r²SCAN gives monoclinic Ti6CN2O3(100) in C2/m (film thickness 12.8 Å) a nearest-neighbor distance averaged over all atoms of 2.080 Å, a slab thickness d between the centres of the outermost atoms of 10.95 Å and a minimum distance between any two atoms of 2.021 Å.
r²SCAN predicts that monoclinic Ba2Cu2BiS5(010) in C2/m (film thickness 8.1 Å) has a nearest-neighbor distance averaged over all atoms of 2.472 Å, a slab thickness d between the centres of the outermost atoms of 7.393 Å and a minimum distance between any two atoms of 2.178 Å.